| crystal | case | functional | remark | ΔE$_{seg}$ for the most stable segregation site, bulk Cu substitutional reference (negative = attractive) [eV] |
|---|---|---|---|---|
| Ru at the fcc Cu Σ7(111) twist grain boundary | 1 solute atom per 1.16 nm² | PBEsol | the same calculation in r2SCAN missed its lab check | 0.02 |